DFT results

| crystal | symmetry | functional | permittivity at 633 nm (ε1) | permittivity at 633 nm (ε2) |
|---|---|---|---|---|
| BiNi₂Te₃ | #164 | r2SCAN+rVV10 | -8.6 | 22 |